First-principles data

[PET-OMat-S (machine-learned potential)] Sc4CoCu2Ga (R-3m, #166), +2.4% equibiaxial strain in (10-10): strain-induced change in total energy = 8.776 meV/atom, mean in-plane stress σ_∥ (positive = tensile) = 3.360 GPa
[PET-OMAD-S (machine-learned potential)] Sc4SSe5 (C2/m), +1.6% uniaxial strain along [100]: strain-induced change in total energy = 1.741 meV/atom, uniaxial stress (+ tensile, − compressive) = 1.514 GPa